Calculated properties

Formula & Symmetry & Case & Theory & Remark & Result \\
\hline
organosilicate glass (SiCOH) with one methyl group to each Si (modelled as Si22C22O33H66) & - & one CO2 molecule, at one cell's lowest site, centred 2.13 Å from the nearest atom of the undisturbed glass, closest contact C to H 2.56 Å & r2SCAN+rVV10 & not checked against measurements; the glass is a bond-switching model & solution energy E$_{sol}$ (gas-phase reference, negative = bound) -0.42 eV; solution-energy zero-point correction ΔE$_{ZPE}$ 0.03 eV \\
the reaction AlHCl2* → AlCl2* + H* on Al-terminated Al3Ti(110) & - & - & rev-vdW-DF2 & this method puts whole depositions too far uphill & ΔE$_{rxn}$ (species adsorbed separately) 0.02 eV \\
TiO$_2$:Be (rutile, 1 Be_Ti + 1 V_O in 16 f.u.) & - & space group P1, fully optimized lattice, most stable atomic arrangement found & DD-PBE0 on r2SCAN+rVV10 geometries & not checked against measurements; the rutile cell is partly reconstructed; the rutile cell can't hold a distortion that may lower it & computed E$_g$ 3.36 eV \\
amorphous oxide with a metal composition of In:Ga:Zn = 3:1:2 & - & O atom (bonded to 3 In and 1 Zn at 1.90 to 2.35 Å), undefected host, quenched structure no. 3 & HSE06 on r2SCAN geometries & such values missed their lab check; a learned potential made the glass & electric quadrupole coupling constant C_Q of the O-17 nucleus 1.96 MHz \\
lone gold atom on a free-standing one-layer 1T-HfS$_2$ membrane with one missing S atom in the top face & - & adsorbed state for incidence from below & r2SCAN+rVV10 & the spin state depends on the k-mesh & total magnetic moment 1 Bohr magnetons \\
AlAs$_4$In$_3$ & P$\bar{4}$3m & magnesium interstitial defect, chemically ordered alloy & DD-RSH-CAM & - & nearest-neighbour Mg–As distance, charge state +2 2.59 Å \\
HfO$_4$Zr & P$\bar{1}$ & substitutional fluorine on the oxygen site, ordered alloy, Wyckoff position 2i with 1 Hf, 2 Zr and 1 O neighbors at an average distance of 2.20 Å & r2SCAN with HSE06 band edges + a polaron self-interaction correction & this method missed its lab check on levels & E$_{ZPL}$ (hole capture, initial charge 0) 4.88 eV; lattice reorganization energy λ (h⁺ capture, initial q = 0) 0.70 eV; average vibrational quantum for hole capture by a center of charge 0 71 meV; lower bound on the electron–phonon coupling strength (Huang–Rhys S) for hole capture at defect charge 0 9.9; classical nonradiative hole-trapping barrier (defect charge 0 before capture) 6.21 eV; emission FWHM at room temperature for hole capture in charge state 0 0.56 eV \\
gaseous SiF2Br2 & - & name: dibromodifluorosilane & PBE0-D3(BJ)//ωB97X-D3(BJ) & - & first vertical ionization energy 11.08 eV; AIE 10.76 eV \\
substitutional N_O in the Ti$_3$AlC(001)-electrode/a-HfO$_2$/Ti$_3$AlC(001)-electrode stack & - & in a-HfO$_2$, 8.8 Å from the outermost atomic plane of the electrode at interface 1, coordinated by 3 Hf, 7.2×10¹³ cm⁻² & r2SCAN meta-GGA & one site in one model; includes a wider rearrangement of the stack; not checked against measurements & defect formation energy at the electrode Fermi level, referenced to N$_2$ and O$_2$ molecules 3.05 eV \\
gas-phase protolysis Rh(acac)(cod) + HI → Rh(cod)I + Hacac & - & Hacac: acetylacetone (enol), acac: acetylacetonate, cod: 1,5-cyclooctadiene & r2SCAN-D4//ωB97X-D3(BJ) & the same calculation in ωB97M-V missed its lab check on activation energies; the saddle lies below the separated products & activation enthalpy ΔH‡ at 298 K for the singlet pathway from isolated reactants 3.0 kJ/mol \\
bare Si0.5Ge0.5(100), with buckled dimers (p(2×2)) & - & reaction Ge2H6 → GeH2* + H* + GeH3* (in which further bonds part too), 1.22 nm² cell, gas at 10 Pa & transition-state theory on optB88-vdW//r2SCAN+rVV10 & r2SCAN+rVV10 missed its lab check on sticking probabilities; a lower path may exist; one random arrangement of the alloy; other bonds change too; with estimated vibrations & lg(r$_{net}$ / s⁻¹) per site, competing pathways excluded, T = 150 °C -1.1; lg(r$_{net}$ / s⁻¹) per site, competing pathways excluded, T = 250 °C -1.0; lg(r$_{net}$ / s⁻¹) per site, competing pathways excluded, T = 350 °C -0.9; lg(r$_{net}$ / s⁻¹) per site, competing pathways excluded, T = 450 °C -0.8 \\
a-SiOₓ (x = 1.75, Si$_{40}$O$_{70}$ model) & - & reaction Si-O + HF → Si-F + H-O of one molecule with one Si-O bond, one typical bond, r = 1.62 Å, θ(Si–O–Si) = 135°, nearest neighbors of attacked Si: 4 O, of leaving O: 2 Si & r2SCAN+rVV10 & this method missed its lab check on reaction energies; the glass is a bond-switching model; the attacked bond doesn't fully break & net reaction energy E$_{rxn}$ (reference: molecule in vacuum and empty glass matrix, negative values favorable) 0.64 eV \\